{"compound": "β-MoSi2", "system": "C interstitial", "method": "hybrid DFT (HSE06)", "remark": "this charge state isn't settled", "nearest-neighbour distance d_NN of C (neighbour: Si), charge +2 [Å]": 1.75, "nearest-neighbour distance d_NN of C (neighbour: Si), charge 0 [Å]": 1.73, "nearest-neighbour distance d_NN of C (neighbour: Si), charge -2 [Å]": 1.79}
{"compound": "beta-N4Si3", "system": "substitutional C on the N site, on the 2c site with 3 Si neighbours at a mean 1.73 Å", "method": "hybrid DFT (HSE06)", "nearest-neighbour distance d_NN of C (neighbour: Si), charge 0 [Å]": 1.81, "distance of the C atom from the lattice site, charge 0 [Å]": 0.00}
{"compound": "zinc-blende GeSi", "space_group": "F-43m", "system": "interstitial C", "method": "DFT (r2SCAN)", "nearest-neighbour distance d_NN of C (neighbour: Si), charge +1 [Å]": 1.82, "nearest-neighbour distance d_NN of C (neighbour: Si), charge 0 [Å]": 1.77, "nearest-neighbour distance d_NN of C (neighbour: Si), charge -1 [Å]": 1.77}
{"compound": "sinoite (N2OSi2)", "system": "substitutional C on the N site", "method": "DFT (r2SCAN)", "nearest-neighbour distance d_NN of C (neighbour: Si), charge +1 [Å]": 1.83, "distance of the C atom from the lattice site, charge +1 [Å]": 0.05}
{"compound": "zircon-type HfO4Si", "system": "substitutional C on the O site", "method": "DD-RSH-CAM", "nearest-neighbour distance d_NN of C (neighbour: Si), charge -1 [Å]": 1.75, "distance of the C atom from the lattice site, charge -1 [Å]": 0.05, "nearest-neighbour distance d_NN of C (neighbour: Si), charge -2 [Å]": 1.70, "distance of the C atom from the lattice site, charge -2 [Å]": 0.05}
{"compound": "Si", "system": "C interstitial", "method": "DFT (r2SCAN)", "nearest-neighbour distance d_NN of C (neighbour: Si), charge +1 [Å]": 1.77, "nearest-neighbour distance d_NN of C (neighbour: Si), charge -1 [Å]": 1.77}